r²SCAN gives the bound He–vacancy pair, with the vacancy on the Si site, in pentatitanium trisilicide (P63/mcm) (He adjacent to 2 Ti) a minimum He-Ti distance of 1.92 Å and a He–vacancy distance (vacancy on the nearest ideal Si site) of 1.03 Å.

r²SCAN predicts that He trapped at a vacancy of Si in TiSi (Pnma) (He next to 3 Ti) has a minimum He-Ti distance of 1.87 Å and a He–vacancy distance (vacancy on the nearest ideal Si site) of 0.89 Å.